Relaxed structures from a DFT study of Mg on Ga's site at the Sb core of the 30° Shockley partial in GaSb (F-43m)

They can include metastable forms and reference structures, such as a clean host or a free molecule. Learned potentials proposed many of the starting structures, and made any amorphous part.

The defect in the dipole's cell (Ga287MgSb288), relaxed in r2SCAN:
576
Lattice="23.1983 -21.2788 1.0439 21.9976 21.2788 -0.9209 0 0 17.3492" pbc="T T T"
Sb 13.514 10.181 -0.396
Ga 16.039 11.053 -0.255
Ga 31.074 11.066 -0.308
Sb 18.594 6.625 -0.208
Sb 26.126 6.623 -0.167
Ga 21.103 7.502 -0.169
Ga 28.622 7.503 -0.221
Sb 21.08 10.161 -0.182
Sb 28.59 10.154 -0.226
Ga 23.586 11.042 -0.174
Sb 16.069 13.718 -0.222
Ga 26.088 14.585 -0.161
Ga 26.197 3.97 -0.108
Sb 23.589 13.7 -0.133
Ga 18.592 14.595 -0.147
Sb 26.116 17.241 -0.077
Sb 18.659 17.255 -0.055
Ga 23.827 0.429 0.048
Ga 21.18 18.154 -0.027
Ga 16.422 0.41 0.077
Sb 14.009 -0.554 0.169
Ga 14.062 -3.17 0.347
Ga 29.067 -3.094 0.263
Sb 34.229 -3.876 0.432
Ga 11.61 -6.821 0.515
Ga 34.212 -6.562 0.531
Sb 11.632 -4.214 0.53
Sb 9.079 -7.584 0.647
Ga 6.604 -3.132 0.78
Ga 36.774 -3.037 0.929
Sb 6.6 -0.457 0.98
Ga 4.18 0.486 1.075
Sb 44.596 -0.458 1.187
Ga 42.121 0.445 1.252
Sb 4.562 3.124 1.308
Sb 36.937 -0.393 1.413
Ga 7.125 3.987 1.366
Sb 7.18 6.651 1.477
Ga 37.318 4.056 1.626
Sb 37.357 6.694 1.664
Ga 9.714 7.513 1.682
Ga 12.256 11.098 1.746
Sb 12.348 3.016 1.784
Sb 34.834 3.219 1.829
Sb 14.802 6.622 1.846
Ga 32.362 7.564 1.803
Sb 32.342 10.201 1.831
Ga 14.849 3.956 1.919
Sb 29.887 6.634 1.938
Ga 17.318 7.507 1.944
Sb 17.306 10.17 1.927
Ga 29.947 3.979 2.006
Sb 22.368 6.622 2.009
Ga 24.87 7.501 2.003
Sb 24.839 10.155 1.991
Ga 19.82 11.048 1.984
Ga 27.338 11.034 1.951
Sb 19.837 13.708 2.025
Sb 27.329 13.685 1.987
Ga 22.347 14.593 2.045
Sb 10.346 -0.691 2.078
Sb 32.523 -0.435 2.13
Sb 19.931 3.086 2.051
Sb 27.462 3.089 2.063
Ga 22.432 3.966 2.069
Sb 22.399 17.252 2.138
Ga 24.904 18.151 2.117
Sb 25.134 -0.453 2.206
Ga 20.106 0.437 2.245
Ga 27.625 0.435 2.165
Ga 22.767 -17.266 2.349
Sb 17.627 -0.452 2.287
Ga 12.744 0.4 2.25
Sb 20.264 -18.168 2.386
Sb 22.837 -14.61 2.432
Ga 25.349 -13.725 2.44
Ga 22.834 -6.641 2.44
Sb 22.773 -3.986 2.368
Ga 17.758 -3.106 2.4
Ga 25.274 -3.106 2.372
Ga 17.852 -13.709 2.498
Sb 17.858 -11.061 2.524
Sb 25.373 -11.066 2.473
Ga 20.355 -10.177 2.476
Ga 27.889 -10.186 2.517
Sb 20.333 -7.524 2.457
Sb 27.88 -7.526 2.491
Sb 15.29 -4.045 2.507
Sb 30.354 -3.976 2.475
Ga 32.864 -3.052 2.529
Ga 15.328 -6.686 2.554
Ga 30.395 -6.636 2.572
Ga 10.34 -3.281 2.643
Sb 32.938 -11.087 2.681
Ga 12.852 -10.224 2.669
Sb 12.839 -7.585 2.703
Sb 35.477 -7.5 2.736
Ga 34.812 0.707 2.665
Ga 7.824 -6.718 2.833
Sb 7.838 -4.077 2.895
Ga 38.009 -6.654 2.979
Ga 8.091 0.444 3.022
Sb 38.065 -3.992 3.072
Ga 40.613 -3.127 3.166
Sb 3.026 -0.459 3.243
Ga 0.56 0.457 3.301
Sb 40.89 -0.472 3.407
Ga 38.422 0.393 3.512
Sb 8.426 3.065 3.525
Sb 38.54 3.085 3.739
Ga 11.004 3.87 3.883
Sb 10.992 6.567 3.874
Ga 36.114 7.557 3.854
Sb 13.514 10.176 3.941
Ga 33.628 4.171 3.99
Sb 33.592 6.777 3.984
Ga 13.511 7.493 3.989
Ga 31.095 11.054 4.026
Sb 16.142 3.081 4.139
Sb 18.592 6.624 4.131
Ga 28.634 7.517 4.112
Sb 28.598 10.167 4.11
Ga 16.035 11.056 4.083
Sb 16.058 13.725 4.119
Sb 23.71 3.086 4.249
Sb 31.21 3.092 4.158
Ga 18.656 3.964 4.202
Ga 26.201 3.969 4.226
Sb 26.139 6.625 4.167
Ga 21.102 7.504 4.169
Sb 21.083 10.163 4.154
Ga 23.59 11.046 4.163
Sb 23.602 13.706 4.201
Ga 18.581 14.594 4.197
Ga 26.106 14.593 4.173
Ga 31.281 0.411 4.309
Sb 18.638 17.254 4.298
Sb 26.156 17.253 4.253
Ga 21.156 18.15 4.32
Sb 21.408 -0.452 4.394
Sb 28.811 -0.452 4.388
Ga 16.294 0.434 4.418
Ga 23.889 0.435 4.371
Sb 23.996 -18.159 4.515
Ga 26.52 -17.259 4.526
Ga 21.516 -3.106 4.53
Sb 13.792 -0.484 4.538
Ga 19.022 -17.274 4.572
Sb 19.088 -14.617 4.648
Sb 26.596 -14.602 4.615
Ga 21.587 -13.725 4.609
Sb 21.604 -11.067 4.641
Ga 24.11 -10.183 4.637
Sb 24.093 -7.527 4.618
Ga 19.084 -6.648 4.631
Ga 26.603 -6.649 4.644
Sb 19.027 -3.995 4.564
Sb 26.547 -3.994 4.564
Ga 29.052 -3.096 4.605
Ga 29.122 -13.724 4.677
Sb 29.158 -11.058 4.701
Ga 16.614 -10.195 4.711
Sb 16.595 -7.551 4.704
Ga 14.016 -3.132 4.65
Sb 14.123 -11.089 4.804
Ga 31.683 -10.172 4.821
Sb 31.698 -7.495 4.767
Sb 34.247 -3.878 4.766
Ga 11.556 -6.66 4.861
Ga 34.219 -6.564 4.865
Sb 11.53 -3.995 4.883
Sb 9.075 -7.577 4.984
Ga 6.669 -3.145 5.11
Ga 36.816 -3.081 5.245
Sb 6.9 -0.478 5.235
Ga 34.899 0.7 5.178
Ga 4.407 0.454 5.351
Sb 44.501 -0.46 5.567
Ga 42.025 0.448 5.645
Sb 4.594 3.113 5.632
Sb 37.183 -0.463 5.697
Ga 7.141 3.981 5.689
Sb 7.191 6.646 5.8
Ga 37.345 4.06 5.923
Sb 37.367 6.696 6
Ga 9.727 7.496 6.006
Sb 34.875 3.198 6.08
Ga 12.255 11.098 6.081
Sb 12.316 3.022 6.161
Sb 14.794 6.614 6.192
Ga 32.356 7.575 6.187
Sb 32.342 10.211 6.191
Ga 14.844 3.943 6.275
Ga 29.939 3.986 6.305
Sb 22.374 6.624 6.343
Sb 29.881 6.64 6.277
Ga 17.314 7.501 6.284
Ga 24.875 7.502 6.334
Sb 17.305 10.165 6.261
Sb 24.84 10.157 6.327
Ga 19.822 11.043 6.32
Ga 27.339 11.033 6.29
Sb 27.328 13.684 6.331
Sb 32.747 -0.377 6.412
Sb 19.946 3.09 6.391
Sb 27.456 3.09 6.404
Ga 22.445 3.969 6.407
Sb 19.843 13.704 6.358
Ga 22.354 14.593 6.377
Ga 24.92 18.157 6.44
Sb 17.653 -0.456 6.548
Ga 20.13 0.439 6.531
Ga 27.583 0.436 6.549
Sb 22.412 17.252 6.463
Sb 25.109 -0.457 6.573
Sb 20.246 -18.166 6.731
Ga 22.754 -17.264 6.693
Sb 22.775 -3.991 6.713
Ga 17.762 -3.11 6.719
Ga 25.274 -3.109 6.714
Ga 12.573 0.415 6.74
Sb 22.829 -14.607 6.774
Ga 17.862 -13.714 6.833
Ga 25.34 -13.715 6.782
Sb 25.372 -11.057 6.811
Ga 20.359 -10.179 6.817
Sb 20.335 -7.526 6.803
Sb 27.889 -7.513 6.827
Ga 22.835 -6.645 6.783
Sb 15.282 -4.018 6.806
Sb 30.376 -3.95 6.805
Ga 32.892 -3.013 6.85
Sb 17.865 -11.068 6.868
Ga 27.889 -10.175 6.857
Ga 15.328 -6.67 6.866
Ga 30.406 -6.614 6.903
Sb 32.943 -11.099 7.011
Ga 12.855 -10.226 6.973
Sb 12.845 -7.588 6.972
Sb 35.471 -7.5 7.076
Ga 7.823 -6.723 7.177
Ga 10.313 -3.26 7.156
Ga 38 -6.652 7.33
Sb 7.821 -4.083 7.268
Sb 38.044 -3.987 7.439
Ga 40.586 -3.116 7.518
Sb 3.105 -0.451 7.495
Ga 7.941 0.479 7.513
Ga 0.63 0.457 7.574
Sb 10.297 -0.665 7.753
Sb 40.762 -0.453 7.806
Sb 8.396 3.094 7.883
Ga 38.276 0.483 7.951
Sb 38.511 3.141 8.092
Sb 10.982 6.584 8.219
Ga 36.112 7.566 8.19
Ga 10.987 3.893 8.256
Ga 33.643 4.009 8.302
Sb 33.627 6.666 8.31
Ga 13.507 7.5 8.331
Sb 13.515 10.18 8.277
Sb 28.594 10.158 8.449
Ga 16.04 11.051 8.419
Ga 31.078 11.07 8.366
Sb 16.168 3.085 8.481
Sb 31.176 3.121 8.485
Ga 18.669 3.979 8.539
Sb 18.602 6.635 8.468
Sb 26.129 6.626 8.507
Ga 21.112 7.51 8.505
Ga 28.625 7.506 8.453
Sb 21.085 10.167 8.493
Ga 23.592 11.047 8.501
Sb 16.069 13.717 8.451
Sb 23.595 13.705 8.541
Ga 18.591 14.594 8.527
Ga 26.095 14.591 8.512
Ga 31.408 0.479 8.556
Sb 23.708 3.085 8.591
Ga 26.201 3.972 8.566
Sb 26.125 17.247 8.595
Sb 18.659 17.254 8.62
Ga 21.18 18.153 8.648
Sb 21.358 -0.452 8.734
Sb 28.916 -0.443 8.69
Ga 16.47 0.446 8.72
Ga 23.841 0.432 8.719
Sb 24.01 -18.159 8.841
Ga 26.532 -17.262 8.85
Sb 14.026 -0.482 8.785
Ga 19.018 -17.27 8.92
Sb 26.602 -14.604 8.941
Sb 19.01 -3.991 8.901
Sb 26.559 -3.984 8.902
Ga 21.502 -3.105 8.865
Ga 29.068 -3.093 8.938
Sb 19.084 -14.614 8.993
Ga 21.584 -13.723 8.952
Ga 29.129 -13.731 9.006
Sb 21.609 -11.066 8.982
Sb 29.159 -11.063 9.033
Ga 16.601 -10.194 9.042
Ga 24.114 -10.18 8.979
Sb 16.577 -7.545 9.032
Sb 24.102 -7.523 8.957
Ga 19.069 -6.645 8.967
Ga 26.612 -6.642 8.981
Ga 14.046 -3.144 8.983
Sb 14.1 -11.065 9.144
Ga 31.68 -10.167 9.145
Sb 31.691 -7.492 9.099
Sb 34.227 -3.874 9.106
Ga 11.617 -6.82 9.188
Ga 34.211 -6.56 9.203
Sb 11.633 -4.207 9.204
Sb 9.084 -7.578 9.322
Ga 6.616 -3.126 9.457
Ga 36.773 -3.037 9.603
Sb 6.663 -0.448 9.631
Ga 4.224 0.482 9.732
Sb 44.595 -0.458 9.863
Ga 42.12 0.445 9.928
Sb 4.569 3.126 9.978
Ga 7.126 3.992 10.049
Sb 36.935 -0.392 10.089
Sb 7.181 6.657 10.146
Ga 37.318 4.056 10.302
Sb 37.358 6.694 10.341
Ga 9.711 7.535 10.335
Ga 12.257 11.105 10.416
Sb 12.358 3.044 10.485
Sb 34.833 3.219 10.505
Sb 14.809 6.635 10.524
Ga 32.363 7.567 10.477
Sb 32.344 10.206 10.506
Ga 14.864 3.972 10.611
Sb 29.888 6.637 10.613
Ga 17.326 7.515 10.622
Sb 17.31 10.176 10.601
Ga 27.342 11.041 10.626
Sb 10.394 -0.664 10.682
Sb 19.941 3.092 10.734
Sb 27.463 3.09 10.739
Ga 22.44 3.971 10.746
Ga 29.948 3.981 10.681
Sb 22.373 6.627 10.684
Ga 24.874 7.506 10.677
Sb 24.843 10.16 10.666
Ga 19.825 11.052 10.658
Sb 19.841 13.712 10.699
Sb 27.336 13.693 10.662
Ga 22.351 14.596 10.719
Sb 32.522 -0.435 10.807
Ga 27.624 0.436 10.842
Sb 22.404 17.255 10.811
Ga 24.911 18.153 10.79
Sb 25.133 -0.452 10.885
Sb 17.644 -0.449 10.938
Ga 12.784 0.429 10.908
Ga 20.118 0.441 10.898
Ga 22.767 -17.266 11.024
Sb 22.773 -3.985 11.045
Ga 25.275 -3.105 11.048
Sb 20.264 -18.168 11.062
Sb 22.838 -14.61 11.109
Ga 25.349 -13.724 11.117
Sb 25.374 -11.066 11.149
Sb 20.334 -7.523 11.134
Ga 22.834 -6.64 11.116
Ga 17.757 -3.104 11.067
Ga 17.853 -13.709 11.175
Sb 17.859 -11.061 11.202
Ga 20.356 -10.176 11.152
Ga 27.889 -10.185 11.193
Sb 27.881 -7.526 11.167
Ga 15.325 -6.671 11.207
Ga 30.395 -6.636 11.246
Sb 15.282 -4.025 11.154
Sb 30.354 -3.976 11.15
Ga 32.864 -3.052 11.204
Sb 32.937 -11.072 11.339
Ga 12.851 -10.21 11.346
Ga 10.35 -3.249 11.317
Ga 34.81 0.707 11.342
Sb 12.837 -7.568 11.385
Sb 35.478 -7.495 11.407
Ga 7.831 -6.707 11.509
Sb 7.851 -4.065 11.571
Ga 38.01 -6.652 11.652
Sb 38.066 -3.99 11.745
Ga 8.137 0.463 11.687
Ga 40.613 -3.127 11.84
Sb 3.052 -0.457 11.902
Ga 0.579 0.456 11.966
Sb 40.888 -0.472 12.081
Ga 38.421 0.394 12.187
Sb 8.441 3.089 12.199
Sb 38.54 3.085 12.414
Sb 10.984 6.634 12.523
Ga 36.114 7.562 12.528
Ga 11.001 3.966 12.552
Sb 13.519 10.192 12.614
Ga 33.628 4.172 12.665
Sb 33.592 6.779 12.659
Ga 13.517 7.514 12.664
Ga 31.097 11.063 12.7
Sb 16.144 3.086 12.824
Sb 31.21 3.092 12.833
Sb 18.596 6.631 12.808
Sb 26.14 6.627 12.843
Ga 21.105 7.508 12.843
Ga 28.635 7.52 12.787
Sb 21.086 10.167 12.829
Sb 28.601 10.172 12.785
Ga 23.592 11.05 12.837
Ga 16.041 11.067 12.757
Sb 16.061 13.733 12.793
Ga 26.108 14.597 12.848
Sb 23.71 3.088 12.927
Ga 18.652 3.972 12.88
Ga 26.201 3.971 12.902
Sb 23.604 13.709 12.875
Ga 18.585 14.599 12.871
Sb 26.16 17.257 12.928
Ga 23.877 0.435 13.046
Ga 31.279 0.411 12.986
Sb 18.641 17.257 12.971
Ga 21.16 18.153 12.992
Sb 28.809 -0.453 13.065
Sb 21.391 -0.449 13.069
Ga 16.313 0.429 13.057
Sb 24 -18.159 13.187
Ga 19.022 -17.273 13.248
Ga 26.523 -17.26 13.2
Sb 19.018 -3.989 13.238
Sb 26.546 -3.993 13.241
Ga 21.508 -3.102 13.202
Sb 13.849 -0.466 13.151
Sb 19.088 -14.615 13.325
Sb 26.6 -14.603 13.289
Ga 21.588 -13.724 13.285
Sb 21.604 -11.066 13.317
Ga 24.11 -10.182 13.313
Sb 24.093 -7.526 13.294
Ga 19.078 -6.642 13.303
Ga 26.603 -6.649 13.32
Ga 14.027 -3.095 13.298
Ga 29.052 -3.098 13.282
Ga 29.126 -13.725 13.353
Sb 29.16 -11.059 13.375
Ga 16.61 -10.181 13.381
Sb 16.586 -7.534 13.369
Sb 31.699 -7.496 13.44
Sb 34.248 -3.878 13.441
Sb 14.122 -11.083 13.478
Ga 31.684 -10.173 13.493
Ga 11.552 -6.614 13.54
Ga 34.22 -6.564 13.539
Sb 11.528 -3.941 13.578
Sb 9.08 -7.567 13.66
Ga 6.674 -3.139 13.787
Ga 36.816 -3.08 13.92
Sb 6.924 -0.473 13.904
Ga 34.899 0.701 13.854
Ga 4.425 0.453 14.018
Sb 44.511 -0.458 14.233
Ga 42.032 0.448 14.315
Sb 4.597 3.113 14.305
Sb 37.182 -0.463 14.372
Ga 7.143 3.976 14.372
Sb 7.196 6.644 14.475
Ga 37.345 4.061 14.596
Sb 37.367 6.698 14.673
Ga 9.727 7.506 14.684
Sb 12.275 3.116 14.753
Sb 34.875 3.199 14.754
Ga 12.256 11.101 14.758
Ga 14.797 3.973 14.93
Sb 14.806 6.637 14.864
Ga 32.355 7.577 14.861
Sb 17.311 10.178 14.935
Sb 32.341 10.213 14.865
Ga 29.938 3.986 14.98
Sb 22.37 6.622 15.018
Sb 29.881 6.641 14.951
Ga 17.32 7.518 14.959
Ga 24.871 7.499 15.01
Sb 24.836 10.153 15.002
Ga 27.335 11.028 14.965
Ga 19.826 11.051 14.995
Sb 19.847 13.71 15.032
Sb 27.32 13.677 15.006
Sb 32.747 -0.378 15.087
Sb 19.937 3.087 15.067
Sb 27.455 3.09 15.079
Ga 22.436 3.966 15.083
Ga 22.356 14.597 15.051
Sb 22.414 17.255 15.137
Ga 24.921 18.159 15.114
Sb 17.626 -0.451 15.232
Sb 25.098 -0.456 15.249
Ga 20.106 0.435 15.211
Ga 27.575 0.435 15.224
Sb 20.249 -18.165 15.404
Ga 22.757 -17.264 15.367
Sb 22.832 -14.608 15.448
Sb 22.767 -3.987 15.387
Ga 17.748 -3.103 15.393
Ga 25.268 -3.108 15.389
Mg 12.52 0.445 15.401
Ga 17.859 -13.706 15.506
Ga 25.343 -13.716 15.456
Sb 17.86 -11.058 15.541
Sb 25.374 -11.058 15.485
Ga 20.357 -10.174 15.491
Ga 27.892 -10.177 15.532
Sb 20.329 -7.521 15.477
Sb 27.89 -7.515 15.503
Ga 15.323 -6.653 15.537
Ga 22.83 -6.641 15.457
Sb 15.267 -4.005 15.476
Sb 30.378 -3.954 15.481
Ga 32.893 -3.014 15.525
Ga 12.851 -10.215 15.644
Sb 12.839 -7.575 15.643
Ga 30.409 -6.619 15.58
Sb 32.942 -11.092 15.688
Sb 35.472 -7.498 15.751
Ga 7.813 -6.731 15.852
Sb 7.81 -4.098 15.945
Ga 10.28 -3.22 15.87
Ga 38.002 -6.65 16.005
Sb 38.046 -3.985 16.114
Ga 40.588 -3.115 16.192
Sb 3.108 -0.449 16.164
Ga 7.898 0.444 16.23
Ga 0.633 0.457 16.242
Sb 40.766 -0.452 16.476
Sb 10.225 -0.661 16.555
Ga 38.279 0.483 16.624
Sb 8.385 3.07 16.56
Sb 38.512 3.142 16.765
Ga 10.978 3.908 16.881
Sb 10.974 6.594 16.904
Ga 36.112 7.567 16.861
Ga 33.643 4.01 16.976
Sb 33.627 6.666 16.983
Ga 13.503 7.5 17.002
Sb 16.134 3.061 17.135
Ga 31.407 0.478 17.23
Sb 31.176 3.121 17.159
Ga 18.636 3.964 17.207
Sb 23.704 3.083 17.265
Sb 21.339 -0.45 17.417
Sb 28.915 -0.444 17.362
Sb 24.011 -18.16 17.515
Ga 26.533 -17.263 17.524
Ga 21.494 -3.103 17.542
Ga 19.019 -17.268 17.593
Sb 26.605 -14.606 17.616
Ga 21.585 -13.723 17.625
Sb 24.1 -7.523 17.63
Ga 19.063 -6.641 17.643
Sb 19.001 -3.987 17.574
Sb 26.557 -3.984 17.574
Sb 19.083 -14.611 17.664
Ga 29.133 -13.735 17.681
Sb 21.608 -11.065 17.654
Sb 29.161 -11.066 17.71
Ga 16.597 -10.185 17.717
Ga 24.114 -10.18 17.652
Sb 16.569 -7.534 17.707
Ga 26.611 -6.642 17.655
Sb 14.098 -11.064 17.813
Ga 31.683 -10.175 17.83
Sb 31.693 -7.498 17.779
